Relaxed structures from a DFT study of Si on Sb's site at the Ga core of the 30° Shockley partial in GaSb (F-43m)

They can include metastable forms and reference structures, such as a clean host or a free molecule. Learned potentials proposed many of the starting structures, and made any amorphous part.

The defect in the dipole's cell (Ga288Sb287Si, charge -1), relaxed in r2SCAN:
576
Lattice="23.1983 -21.2788 1.0439 21.9976 21.2788 -0.9209 0 0 17.3492" pbc="T T T"
Sb 13.515 10.188 -0.387
Ga 31.075 11.062 -0.31
Sb 18.607 6.638 -0.196
Sb 26.134 6.616 -0.16
Ga 21.12 7.51 -0.16
Ga 28.63 7.495 -0.218
Sb 28.593 10.149 -0.225
Sb 21.088 10.166 -0.174
Ga 23.595 11.044 -0.168
Ga 16.042 11.059 -0.247
Sb 16.067 13.722 -0.218
Ga 26.093 14.585 -0.162
Sb 23.715 3.08 -0.074
Ga 18.676 3.984 -0.123
Ga 26.213 3.961 -0.095
Sb 23.593 13.701 -0.131
Ga 18.591 14.597 -0.142
Sb 26.119 17.242 -0.083
Sb 18.654 17.255 -0.053
Ga 21.176 18.152 -0.025
Ga 23.835 0.427 0.057
Ga 31.529 0.388 0.109
Ga 16.463 0.452 0.061
Sb 14.019 -0.48 0.152
Ga 14.036 -3.144 0.307
Ga 29.066 -3.082 0.279
Sb 31.691 -7.491 0.435
Ga 11.609 -6.829 0.504
Ga 34.201 -6.527 0.543
Sb 11.627 -4.214 0.511
Sb 34.203 -3.843 0.459
Sb 9.078 -7.584 0.643
Ga 6.607 -3.131 0.775
Ga 36.758 -3.023 0.924
Sb 6.648 -0.452 0.936
Ga 4.211 0.482 1.049
Sb 44.591 -0.459 1.184
Ga 42.112 0.443 1.25
Sb 4.565 3.123 1.307
Sb 36.883 -0.38 1.409
Ga 7.12 3.993 1.376
Sb 7.179 6.655 1.48
Ga 37.297 4.036 1.626
Sb 37.346 6.679 1.66
Ga 9.715 7.509 1.692
Sb 12.361 3.048 1.833
Sb 34.823 3.174 1.835
Ga 32.36 7.558 1.801
Sb 32.34 10.198 1.829
Ga 12.254 11.112 1.753
Sb 14.812 6.64 1.864
Sb 29.889 6.623 1.938
Sb 17.311 10.179 1.936
Sb 10.367 -0.673 2.007
Ga 14.868 3.98 1.951
Ga 29.97 3.965 2.004
Sb 22.378 6.622 2.018
Ga 17.331 7.52 1.958
Ga 24.881 7.499 2.009
Sb 24.844 10.154 1.997
Ga 27.344 11.032 1.953
Ga 19.828 11.054 1.992
Sb 19.839 13.712 2.03
Sb 27.332 13.684 1.987
Ga 22.35 14.595 2.049
Sb 19.946 3.091 2.07
Sb 27.478 3.076 2.071
Ga 22.45 3.967 2.081
Sb 22.4 17.253 2.137
Ga 24.906 18.151 2.114
Sb 25.137 -0.455 2.215
Si 32.546 -0.413 2.172
Ga 20.101 0.442 2.245
Ga 27.636 0.416 2.174
Sb 17.612 -0.448 2.291
Ga 12.736 0.44 2.264
Sb 20.259 -18.169 2.385
Ga 22.761 -17.266 2.351
Sb 22.831 -14.609 2.432
Ga 25.342 -13.72 2.443
Ga 22.828 -6.641 2.441
Sb 22.771 -3.987 2.372
Ga 17.754 -3.102 2.397
Ga 25.275 -3.107 2.375
Ga 17.838 -13.716 2.496
Sb 17.848 -11.064 2.523
Sb 25.371 -11.061 2.474
Ga 20.346 -10.179 2.475
Ga 27.886 -10.171 2.52
Sb 20.327 -7.525 2.458
Sb 27.888 -7.512 2.493
Ga 15.312 -6.662 2.538
Sb 15.273 -4.007 2.484
Sb 30.388 -3.94 2.472
Ga 32.84 -2.808 2.487
Ga 30.402 -6.598 2.573
Ga 10.336 -3.263 2.617
Ga 34.647 0.627 2.605
Sb 32.941 -11.089 2.685
Ga 12.847 -10.224 2.663
Sb 12.834 -7.581 2.696
Sb 35.471 -7.488 2.738
Ga 7.825 -6.716 2.829
Sb 7.841 -4.072 2.889
Ga 38.005 -6.642 2.981
Ga 8.11 0.455 2.995
Sb 38.054 -3.983 3.068
Ga 40.602 -3.126 3.167
Sb 3.047 -0.459 3.222
Ga 0.572 0.455 3.288
Sb 40.866 -0.469 3.397
Ga 38.392 0.392 3.493
Sb 8.431 3.071 3.531
Sb 38.533 3.082 3.736
Ga 36.106 7.552 3.847
Ga 10.998 3.89 3.925
Sb 10.995 6.581 3.894
Sb 13.515 10.188 3.95
Ga 33.614 4.154 3.98
Sb 33.588 6.765 3.979
Ga 13.515 7.509 4.005
Ga 31.094 11.05 4.024
Ga 31.36 0.334 4.144
Sb 31.214 3.045 4.148
Sb 18.6 6.631 4.143
Ga 28.641 7.507 4.113
Sb 28.599 10.161 4.112
Ga 16.039 11.068 4.091
Sb 16.055 13.734 4.122
Sb 16.153 3.093 4.163
Ga 18.669 3.974 4.218
Ga 26.216 3.961 4.228
Sb 26.145 6.618 4.173
Ga 21.114 7.507 4.178
Sb 21.088 10.164 4.162
Ga 23.596 11.046 4.169
Sb 23.604 13.705 4.204
Ga 18.581 14.599 4.202
Ga 26.108 14.592 4.174
Sb 23.72 3.084 4.259
Sb 18.634 17.257 4.295
Sb 26.156 17.253 4.251
Ga 21.153 18.152 4.319
Sb 21.398 -0.45 4.4
Sb 28.85 -0.444 4.386
Ga 16.295 0.447 4.43
Ga 23.887 0.432 4.376
Sb 23.996 -18.16 4.513
Ga 26.517 -17.258 4.528
Ga 21.511 -3.103 4.531
Sb 13.793 -0.475 4.546
Ga 19.013 -17.275 4.572
Sb 19.079 -14.617 4.645
Sb 26.594 -14.601 4.615
Ga 21.577 -13.725 4.609
Sb 21.597 -11.067 4.64
Ga 24.103 -10.181 4.638
Sb 24.089 -7.526 4.619
Ga 19.074 -6.645 4.628
Ga 26.6 -6.644 4.645
Sb 19.019 -3.991 4.564
Sb 26.549 -3.991 4.566
Ga 14.009 -3.125 4.648
Ga 29.056 -3.088 4.592
Ga 29.118 -13.717 4.681
Sb 29.158 -11.052 4.702
Ga 16.601 -10.184 4.702
Sb 16.581 -7.534 4.692
Sb 34.223 -3.835 4.715
Sb 14.117 -11.092 4.797
Ga 31.683 -10.161 4.824
Sb 31.7 -7.485 4.765
Ga 11.546 -6.654 4.85
Ga 34.214 -6.519 4.856
Sb 11.523 -3.982 4.864
Sb 9.072 -7.579 4.981
Ga 6.667 -3.143 5.106
Ga 34.87 0.687 5.12
Ga 36.788 -3.075 5.24
Sb 6.915 -0.476 5.213
Ga 4.414 0.454 5.339
Sb 44.5 -0.458 5.554
Ga 42.018 0.446 5.63
Sb 4.593 3.113 5.633
Sb 37.16 -0.457 5.682
Ga 7.135 3.985 5.694
Sb 7.19 6.651 5.804
Ga 37.329 4.053 5.918
Sb 37.359 6.691 5.993
Ga 9.722 7.509 6.022
Sb 34.866 3.179 6.068
Ga 12.253 11.117 6.086
Sb 12.321 3.029 6.19
Sb 14.799 6.623 6.206
Ga 32.355 7.564 6.182
Sb 32.339 10.203 6.188
Ga 14.848 3.956 6.296
Ga 29.955 3.959 6.29
Sb 29.885 6.621 6.274
Ga 17.322 7.51 6.295
Ga 24.884 7.497 6.34
Sb 17.308 10.171 6.269
Sb 24.843 10.152 6.333
Ga 19.827 11.047 6.327
Ga 27.343 11.027 6.293
Sb 27.326 13.679 6.332
Sb 32.719 -0.38 6.379
Sb 19.952 3.092 6.405
Sb 27.465 3.083 6.408
Ga 22.455 3.968 6.416
Sb 22.381 6.622 6.352
Sb 19.843 13.705 6.362
Ga 22.354 14.593 6.381
Ga 24.916 18.156 6.438
Ga 20.128 0.442 6.542
Ga 27.6 0.428 6.54
Sb 22.409 17.252 6.462
Sb 17.646 -0.453 6.562
Sb 25.114 -0.457 6.576
Sb 20.242 -18.167 6.727
Ga 22.749 -17.266 6.694
Sb 22.769 -3.988 6.715
Ga 17.757 -3.106 6.721
Ga 25.273 -3.108 6.714
Sb 22.824 -14.609 6.771
Ga 17.849 -13.709 6.828
Ga 25.334 -13.715 6.782
Sb 25.368 -11.057 6.811
Ga 20.349 -10.176 6.815
Sb 20.326 -7.522 6.801
Sb 27.888 -7.513 6.828
Ga 22.828 -6.641 6.782
Sb 15.276 -4.011 6.804
Sb 30.382 -3.948 6.798
Ga 32.902 -3.001 6.832
Ga 12.569 0.424 6.766
Sb 17.852 -11.058 6.863
Ga 27.885 -10.172 6.859
Ga 15.319 -6.666 6.863
Ga 30.407 -6.61 6.905
Sb 32.942 -11.089 7.019
Ga 12.847 -10.228 6.964
Sb 12.837 -7.587 6.961
Sb 35.465 -7.481 7.07
Ga 10.306 -3.259 7.143
Ga 7.819 -6.727 7.174
Ga 37.997 -6.64 7.333
Sb 7.817 -4.086 7.263
Sb 38.036 -3.977 7.43
Ga 40.58 -3.113 7.517
Sb 3.102 -0.451 7.481
Ga 7.938 0.481 7.501
Ga 0.624 0.456 7.563
Sb 10.29 -0.666 7.755
Sb 40.755 -0.45 7.796
Ga 38.262 0.481 7.933
Sb 8.392 3.094 7.887
Sb 38.503 3.14 8.085
Sb 10.984 6.588 8.235
Ga 36.105 7.559 8.182
Ga 10.976 3.902 8.274
Ga 33.644 3.993 8.292
Sb 33.624 6.654 8.306
Ga 13.509 7.511 8.342
Sb 13.514 10.189 8.283
Sb 28.594 10.146 8.45
Ga 16.042 11.059 8.426
Ga 31.076 11.06 8.364
Ga 31.414 0.461 8.542
Sb 16.172 3.091 8.499
Sb 31.177 3.107 8.484
Sb 18.608 6.638 8.479
Sb 26.134 6.617 8.513
Ga 21.12 7.51 8.515
Ga 28.632 7.491 8.452
Sb 21.088 10.166 8.501
Ga 23.596 11.044 8.506
Sb 16.067 13.722 8.454
Sb 23.593 13.701 8.544
Ga 18.591 14.597 8.531
Ga 26.093 14.584 8.514
Sb 23.715 3.081 8.599
Ga 18.677 3.984 8.551
Ga 26.212 3.963 8.571
Sb 26.119 17.242 8.592
Sb 18.654 17.255 8.618
Ga 21.176 18.153 8.649
Sb 21.348 -0.45 8.749
Sb 28.916 -0.447 8.695
Ga 23.842 0.427 8.726
Ga 16.464 0.452 8.736
Sb 24.007 -18.161 8.841
Sb 14.02 -0.48 8.827
Ga 19.01 -17.271 8.917
Ga 26.527 -17.262 8.853
Sb 26.598 -14.605 8.943
Ga 21.576 -13.724 8.949
Sb 19.004 -3.987 8.903
Sb 26.559 -3.984 8.902
Ga 21.499 -3.103 8.869
Ga 29.073 -3.097 8.933
Sb 19.075 -14.612 8.986
Ga 29.124 -13.73 9.011
Sb 21.601 -11.066 8.978
Sb 29.157 -11.064 9.038
Ga 16.59 -10.187 9.041
Ga 24.106 -10.179 8.977
Sb 16.565 -7.534 9.033
Sb 24.097 -7.523 8.956
Ga 19.06 -6.642 8.968
Ga 26.608 -6.64 8.981
Ga 14.036 -3.144 8.981
Sb 14.094 -11.069 9.135
Sb 31.691 -7.496 9.106
Sb 34.223 -3.871 9.1
Ga 31.681 -10.172 9.161
Ga 11.609 -6.829 9.178
Ga 34.211 -6.554 9.207
Sb 11.627 -4.215 9.186
Sb 9.078 -7.586 9.318
Ga 6.607 -3.131 9.45
Ga 36.768 -3.035 9.601
Sb 6.648 -0.452 9.611
Ga 4.21 0.481 9.723
Sb 44.592 -0.459 9.857
Ga 42.114 0.445 9.919
Sb 4.564 3.123 9.982
Sb 36.926 -0.39 10.081
Ga 7.12 3.992 10.051
Sb 7.178 6.654 10.154
Ga 37.311 4.049 10.299
Sb 37.351 6.689 10.335
Ga 9.715 7.507 10.367
Ga 12.256 11.105 10.427
Sb 12.36 3.049 10.507
Sb 34.828 3.213 10.505
Sb 14.81 6.642 10.538
Ga 32.363 7.555 10.475
Sb 32.341 10.196 10.504
Ga 14.867 3.982 10.625
Sb 29.89 6.624 10.615
Ga 17.331 7.52 10.632
Sb 17.311 10.179 10.609
Ga 27.346 11.027 10.629
Sb 10.367 -0.673 10.682
Sb 19.947 3.091 10.744
Sb 27.469 3.082 10.746
Ga 29.958 3.967 10.684
Sb 22.379 6.621 10.693
Ga 24.883 7.498 10.684
Sb 24.845 10.153 10.672
Ga 19.828 11.054 10.666
Sb 19.839 13.712 10.704
Sb 27.333 13.681 10.662
Ga 22.35 14.595 10.724
Sb 32.512 -0.434 10.819
Ga 22.452 3.967 10.756
Sb 22.4 17.253 10.811
Ga 24.906 18.151 10.789
Sb 25.139 -0.455 10.892
Ga 12.735 0.44 10.939
Ga 20.106 0.442 10.92
Ga 27.634 0.428 10.853
Ga 22.761 -17.267 11.025
Sb 22.773 -3.986 11.047
Sb 17.615 -0.448 10.966
Sb 20.258 -18.168 11.058
Sb 22.83 -14.611 11.106
Ga 25.34 -13.723 11.117
Sb 25.367 -11.065 11.148
Ga 20.348 -10.177 11.149
Sb 20.328 -7.523 11.132
Ga 22.83 -6.64 11.116
Ga 17.755 -3.102 11.072
Ga 25.279 -3.107 11.051
Ga 17.844 -13.711 11.171
Sb 17.85 -11.06 11.197
Ga 27.883 -10.182 11.195
Sb 27.878 -7.524 11.168
Ga 15.313 -6.662 11.213
Ga 30.394 -6.633 11.249
Sb 15.273 -4.007 11.159
Sb 30.354 -3.975 11.152
Ga 32.866 -3.048 11.202
Ga 12.848 -10.225 11.338
Ga 10.336 -3.263 11.292
Sb 32.94 -11.092 11.36
Sb 12.834 -7.581 11.371
Sb 35.474 -7.496 11.414
Ga 34.804 0.701 11.355
Ga 7.825 -6.716 11.504
Sb 7.841 -4.072 11.564
Ga 38.008 -6.65 11.657
Sb 38.061 -3.99 11.744
Ga 8.109 0.455 11.67
Ga 40.609 -3.127 11.842
Sb 3.046 -0.459 11.896
Ga 0.572 0.454 11.963
Sb 40.885 -0.472 12.075
Ga 38.416 0.391 12.177
Sb 8.431 3.071 12.206
Sb 38.535 3.083 12.411
Ga 36.109 7.553 12.525
Ga 10.998 3.889 12.599
Sb 10.994 6.58 12.569
Sb 13.514 10.189 12.628
Ga 33.628 4.161 12.671
Sb 33.588 6.771 12.659
Ga 13.515 7.509 12.681
Ga 31.094 11.049 12.699
Sb 16.152 3.093 12.837
Sb 31.211 3.082 12.843
Sb 18.6 6.631 12.817
Ga 28.644 7.5 12.797
Sb 21.088 10.164 12.836
Sb 28.601 10.155 12.789
Ga 23.596 11.046 12.843
Ga 16.039 11.065 12.766
Sb 16.057 13.73 12.799
Ga 26.108 14.591 12.848
Sb 23.721 3.083 12.936
Ga 18.67 3.974 12.892
Ga 26.216 3.961 12.914
Sb 26.146 6.617 12.85
Ga 21.114 7.507 12.853
Sb 23.604 13.705 12.879
Ga 18.582 14.598 12.877
Sb 26.156 17.252 12.925
Ga 31.293 0.401 13.025
Sb 18.636 17.256 12.973
Ga 21.155 18.151 12.995
Sb 28.816 -0.455 13.081
Sb 21.402 -0.45 13.076
Ga 16.295 0.447 13.103
Ga 23.894 0.432 13.059
Sb 23.995 -18.161 13.188
Ga 19.016 -17.275 13.247
Ga 26.516 -17.259 13.203
Sb 19.019 -3.991 13.238
Sb 26.548 -3.993 13.245
Ga 21.512 -3.103 13.206
Sb 13.793 -0.475 13.22
Sb 19.08 -14.616 13.321
Sb 26.593 -14.603 13.29
Ga 21.579 -13.725 13.284
Sb 21.597 -11.067 13.315
Ga 24.103 -10.181 13.314
Sb 24.089 -7.526 13.295
Ga 19.075 -6.644 13.303
Ga 26.6 -6.647 13.323
Ga 14.009 -3.125 13.322
Ga 29.059 -3.1 13.292
Ga 29.117 -13.72 13.356
Sb 29.155 -11.056 13.378
Ga 16.602 -10.183 13.378
Sb 16.582 -7.533 13.367
Sb 31.697 -7.495 13.446
Sb 34.241 -3.875 13.442
Sb 14.118 -11.091 13.473
Ga 31.681 -10.17 13.501
Ga 11.546 -6.654 13.525
Ga 34.219 -6.556 13.544
Sb 11.522 -3.982 13.538
Sb 9.072 -7.58 13.655
Ga 6.667 -3.143 13.78
Ga 36.811 -3.08 13.919
Sb 6.914 -0.476 13.887
Ga 34.882 0.685 13.871
Ga 4.413 0.454 14.014
Sb 44.504 -0.458 14.231
Ga 42.023 0.446 14.313
Sb 4.593 3.112 14.308
Sb 37.18 -0.463 14.365
Ga 7.135 3.985 14.37
Sb 7.19 6.65 14.479
Ga 37.337 4.052 14.599
Sb 37.361 6.691 14.671
Ga 9.722 7.508 14.698
Sb 34.87 3.192 14.764
Ga 12.253 11.116 14.768
Sb 12.321 3.029 14.864
Sb 14.799 6.623 14.881
Ga 32.353 7.566 14.864
Sb 17.308 10.17 14.944
Sb 32.338 10.204 14.864
Ga 29.96 3.949 15.013
Ga 14.848 3.956 14.97
Sb 22.38 6.622 15.027
Sb 29.887 6.613 14.963
Ga 17.322 7.509 14.97
Ga 24.884 7.497 15.017
Sb 24.843 10.152 15.007
Ga 19.827 11.046 15.002
Ga 27.342 11.027 14.967
Sb 19.844 13.705 15.037
Sb 27.326 13.679 15.005
Sb 19.952 3.092 15.079
Sb 27.466 3.078 15.091
Ga 22.455 3.968 15.093
Ga 22.355 14.593 15.055
Sb 22.41 17.251 15.138
Ga 24.916 18.156 15.112
Sb 17.645 -0.453 15.235
Sb 32.744 -0.36 15.153
Ga 20.127 0.442 15.216
Sb 25.117 -0.457 15.264
Ga 27.606 0.425 15.258
Sb 20.243 -18.167 15.403
Ga 22.75 -17.265 15.369
Sb 22.824 -14.609 15.447
Sb 22.768 -3.988 15.389
Ga 17.756 -3.107 15.396
Ga 25.271 -3.108 15.394
Ga 12.568 0.424 15.44
Ga 17.85 -13.708 15.504
Ga 25.334 -13.714 15.457
Sb 17.852 -11.058 15.538
Sb 25.368 -11.057 15.486
Ga 20.349 -10.176 15.49
Ga 27.886 -10.171 15.535
Sb 20.326 -7.523 15.477
Sb 27.888 -7.511 15.506
Ga 15.318 -6.666 15.538
Ga 22.827 -6.641 15.459
Sb 15.275 -4.012 15.478
Sb 30.383 -3.945 15.494
Ga 32.905 -2.998 15.533
Ga 12.847 -10.229 15.64
Sb 12.837 -7.587 15.635
Ga 30.407 -6.607 15.585
Sb 32.942 -11.091 15.697
Sb 35.464 -7.483 15.765
Ga 7.819 -6.727 15.848
Ga 10.306 -3.259 15.817
Sb 7.817 -4.086 15.937
Ga 37.998 -6.643 16.009
Sb 38.039 -3.983 16.115
Ga 40.581 -3.115 16.194
Sb 3.103 -0.451 16.157
Ga 0.626 0.456 16.241
Ga 7.937 0.481 16.176
Sb 10.29 -0.666 16.429
Sb 40.755 -0.452 16.475
Ga 38.26 0.471 16.632
Sb 8.392 3.094 16.562
Sb 38.505 3.133 16.765
Ga 10.976 3.901 16.949
Sb 10.984 6.587 16.911
Ga 36.102 7.556 16.86
Ga 33.632 3.993 16.995
Sb 33.621 6.653 16.984
Ga 13.509 7.51 17.018
Sb 31.191 3.045 17.182
Sb 16.171 3.09 17.173
Sb 21.342 -0.451 17.424
Sb 28.967 -0.436 17.39
Sb 24.007 -18.161 17.516
Ga 26.528 -17.261 17.528
Ga 21.498 -3.103 17.544
Ga 19.009 -17.273 17.594
Sb 26.599 -14.604 17.618
Ga 21.575 -13.724 17.625
Sb 24.097 -7.523 17.632
Ga 19.059 -6.643 17.643
Sb 19.003 -3.988 17.578
Sb 26.558 -3.983 17.577
Sb 19.074 -14.614 17.662
Ga 29.124 -13.728 17.686
Sb 21.6 -11.067 17.654
Sb 29.157 -11.061 17.714
Ga 16.589 -10.188 17.716
Ga 24.106 -10.178 17.653
Sb 16.565 -7.535 17.707
Ga 26.607 -6.637 17.659
Sb 14.093 -11.071 17.81
Ga 31.68 -10.167 17.837
